Calculations on α-Ga2O3 (R-3c) containing 2.6×10²¹ cm⁻³ substitutional Zr on Ga sites (6.25% site fraction) (periodic dopants in charge state q = 0, undoped lattice parameters from r2SCAN, w/o SOC) with TASK on r2SCAN geometries (remark: not checked against measurements; dopant states pin the Fermi level, so the carrier count is an estimate) yield a mean energy of the second-lowest Zr d level in the conduction band (above the valence band edge) of 6.53 eV, a bottom of the second-lowest Zr d level in the conduction band (above the valence band edge) of 6.40 eV, a top of the second-lowest Zr d level in the conduction band (above the valence band edge) of 6.75 eV, a filling of the second-lowest Zr d level in the conduction band of 0.0 % and a share on Zr of the second-lowest Zr d level in the conduction band of 74 %.